Computed values

When a Zn atom (bonded to 4 O at 1.86 to 2.06 Å) in amorphous InGaZnO4 with a low mass density of 5.53 g cm⁻³ (defect-free, melt-quenched sample 6) is calculated with HSE06 on r2SCAN geometries (remark: such values missed their lab check; a learned potential made the glass), the ⁶⁷Zn C_Q is -24.8 MHz.